Calculated properties

At the DFT-r2SCAN level, titanium nitride (TiN) (space group Fm-3m) (shear plane (111), shear direction [1-10], remaining stresses zero) (remark: past the first instability in r2SCAN) shows a min. Ti-N distance at max. stress (neighbors defined at zero strain) of 1.99 Å and a maximum Ti–N bond length at peak stress (bonds as defined in the unstrained crystal) of 2.38 Å.